First-principles data

PBEsol ΔSCF on r2SCAN geometries run on TiN(001)–amorphous HfO₂–TiN(001) junction, Ti atom (bonded to 1 O at 2.05 Å and 5 N at 2.08 to 2.12 Å; bonded to the added O; 2.1 Å into the electrode from the electrode's outer plane) at O on N's site (in the electrode's outer plane) in a stack (remark: atoms' shifts narrowly missed their lab check; one small model of the interface; the stack has a lower, rebuilt form) finished: XPS binding-energy shift of Ti 2p from the same atom's defect-free value = 0.14 eV, Ti 2p binding-energy shift excluding final-state screening, vs. the same atom with no defect = 0.20 eV, Ti 2p chemical shift due to final-state effects, relative to the same atom in the defect-free system = -0.06 eV